Simulation summary

Task: estimate the r²SCAN result for orthorhombic Y2Ga3Al3 (space group #47).
Answer: unscreened intraband plasma energy 6.17 eV, minimum unscreened ħω_p over polarizations 6.05 eV, lowest plasmon energy 14.62 eV, −ε_1/ε_2 at 633 nm 0.01, solar absorptance at zero transmittance 34 % and visible light transmission (VLT) through a 10 nm film 10 %

Task: estimate the r²SCAN result for orthorhombic BaRhZn4 (space group #51).
Answer: unscreened intraband plasma energy 3.85 eV, minimum unscreened ħω_p over polarizations 2.96 eV, lowest plasmon energy 10.62 eV, −ε_1/ε_2 at 633 nm 0.58, solar absorptance at zero transmittance 38 % and visible light transmission (VLT) through a 10 nm film 36 %

Task: estimate the r²SCAN result for hexagonal Nb6NiSn2 (space group #189).
Answer: unscreened intraband plasma energy 2.45 eV, minimum unscreened ħω_p over polarizations 1.83 eV, lowest plasmon energy 18.67 eV, solar absorptance at zero transmittance 42 %, visible light transmission (VLT) through a 10 nm film 20 % and hyperbolic spectral bandwidth Δ(ħω) 0.00 eV

Task: estimate the r²SCAN result for tetragonal ZrIr4Sn6 (space group #121).
Answer: unscreened intraband plasma energy 2.88 eV, minimum unscreened ħω_p over polarizations 2.37 eV, lowest plasmon energy 15.96 eV, solar absorptance at zero transmittance 54 %, visible light transmission (VLT) through a 10 nm film 31 % and hyperbolic spectral bandwidth Δ(ħω) 0.00 eV

Q: What does r²SCAN give for tetragonal YCo2RuC (space group #123)?
A: The unscreened intraband plasma energy is 2.92 eV, the minimum unscreened ħω_p over polarizations is 2.70 eV, the lowest plasmon energy is 12.59 eV, the solar absorptance at zero transmittance is 49 %, the visible light transmission (VLT) through a 10 nm film is 24 % and the hyperbolic spectral bandwidth Δ(ħω) is 0.00 eV.

Task: estimate the r²SCAN result for ZrCo2B2 (space group I4/mmm).
Answer: unscreened intraband plasma energy 5.81 eV, minimum unscreened ħω_p over polarizations 4.69 eV, lowest plasmon energy 19.69 eV, −ε_1/ε_2 at 633 nm 0.06, solar absorptance at zero transmittance 41 % and visible light transmission (VLT) through a 10 nm film 23 %

Q: What does r²SCAN give for tetragonal La2Pd3AgSi4 (space group #115)?
A: The unscreened intraband plasma energy is 4.78 eV, the minimum unscreened ħω_p over polarizations is 3.73 eV, the lowest plasmon energy is 14.55 eV, the −ε_1/ε_2 at 633 nm is 0.11, the solar absorptance at zero transmittance is 43 % and the visible light transmission (VLT) through a 10 nm film is 34 %.

Task: estimate the r²SCAN result for TiCr2B4 (space group Immm).
Answer: unscreened intraband plasma energy 2.90 eV, lowest plasmon energy 10.19 eV, −ε_1/ε_2 at 633 nm 0.03, solar absorptance at zero transmittance 43 %, visible light transmission (VLT) through a 10 nm film 26 % and avg. Im ε_inter for λ from 800 to 2500 nm 42

Task: estimate the r²SCAN result for trigonal Ta3C2 (space group #164).
Answer: unscreened intraband plasma energy 2.68 eV, minimum unscreened ħω_p over polarizations 1.52 eV, lowest plasmon energy 23.67 eV, solar absorptance at zero transmittance 43 %, visible light transmission (VLT) through a 10 nm film 20 % and hyperbolic spectral bandwidth Δ(ħω) 0.00 eV

Q: What does r²SCAN give for InSn2S4 (space group Cmmm)?
A: The unscreened intraband plasma energy is 3.77 eV, the minimum unscreened ħω_p over polarizations is 3.60 eV, the lowest plasmon energy is 1.19 eV, the transparency window width above the plasmon energy is 0.24 eV, the solar absorptance at zero transmittance is 62 % and the visible light transmission (VLT) through a 10 nm film is 42 %.

Q: What does r²SCAN give for tetragonal Sr2ScPd7P3 (space group #119)?
A: The unscreened intraband plasma energy is 3.06 eV, the minimum unscreened ħω_p over polarizations is 1.26 eV, the lowest plasmon energy is 13.03 eV, the −ε_1/ε_2 at 633 nm is 0.11, the solar absorptance at zero transmittance is 46 % and the visible light transmission (VLT) through a 10 nm film is 32 %.

Q: What does r²SCAN give for tetragonal Sr2Pd3Zn4Ga (space group #115)?
A: The unscreened intraband plasma energy is 4.79 eV, the minimum unscreened ħω_p over polarizations is 4.03 eV, the lowest plasmon energy is 10.99 eV, the −ε_1/ε_2 at 633 nm is 1.0, the solar absorptance at zero transmittance is 30 % and the visible light transmission (VLT) through a 10 nm film is 33 %.